Calculated properties

Crystal & Space group & Method & Remark & ΔH$_{mix}$ relative to Au$_{3}$Sn$_{2}$Sb$_{2}$ (C2/m) and Ag$_{3}$Sn$_{2}$Sb$_{2}$ (C2/m) [meV/atom] \\
\hline
Ag$_{3}$Au$_{3}$Sn$_{4}$Sb$_{4}$ & P$\bar{1}$, triclinic & OFR2 & doubtful: a label or description may not fit the structure that was computed & -2.528 \\